DFT results

Q: What does HSE06+D3(BJ) give for an O dangling bond (back-bonded to two Hf atoms) with added H near the amorphous HfO2/monolayer WSe2 interface (1.5 Å into the amorphous HfO2 from interface 1) (remark: one site in one model; shallow levels aren't counted; a lower structure may be missing)?
A: The stable charge across the gap of monolayer WSe2 is 0.00 e.

Task: estimate the TASK result for a onefold-coordinated O atom bonded to a single Al near the interface of amorphous Al2O3 on monolayer WSe2 (1.0 Å into the amorphous Al2O3 from interface 2) (remark: one site in one model; shallow levels aren't counted; a nearby site is lower; a lower state of another sort isn't counted; the defect moves or rebonds away from this site).
Answer: stable charge across the gap of monolayer WSe2 -1 e